Calculated properties

ωB97M-V//r2SCAN+rVV10 with a CCSD(T) cluster correction run on α-quartz SiO₂(101̄0) with 7.6 vicinal silanol groups per nm², reaction O-H* + AlMe3 → O-AlMe2* + CH4 (first ligand exchange), surface cell area 1.31 nm² (remark: not checked against measurements) finished: adsorption energy of the reactant before it reacts (negative values mean binding) = -1.14 eV, reaction energy from separated reactants to separated products = -2.84 eV, ΔE_rxn from the separated reactants to the adsorbed products, prior to desorption = -3.00 eV, ΔE_des of the gaseous product = 0.16 eV